DFT results

When Mo((CH3)3CN)2(CH3NCH2)(N(CH3)2) adsorbed on Mo(321) is calculated with optB88-vdW//rev-vdW-DF2 (remark: the same calculation in rev-vdW-DF2 missed its lab check; some starts fell apart, so it may be short-lived), the formation energy (against Mo(s), CH4(g), NH3(g) and H2(g)) is 4.87 eV.
When atomic H adsorbed on Ru(0001) precovered with 2.5 CN per nm² (1.59 nm² cell) is calculated with rev-vdW-DF2 (remark: this method missed its lab check on clean surfaces), the formation energy (against H2(g)) is -0.58 eV.
When V_OH defect (one H inside an O vacancy) in amorphous InGaZnO$_4$ (mean over 4 sites with 1 In + 1 Ga + 2 Zn around the site, Fermi level at the conduction band minimum, against ½O2 and ½H2) is calculated with HSE06 (remark: a learned potential made the glass; not checked against measurements), the formation energy (charge +1) is 2.87 eV.
When an adsorbed hydrogen atom on a rhodium (211) surface already carrying 2.2 cyclopentadienyl ligands per square nanometer (A = 1.78 nm²) is calculated with r2SCAN+rVV10//rev-vdW-DF2 (remark: the same calculation in rev-vdW-DF2 missed its lab check on clean surfaces; the slab's lower magnetic state isn't used), the formation energy (against H2(g)) is -0.60 eV.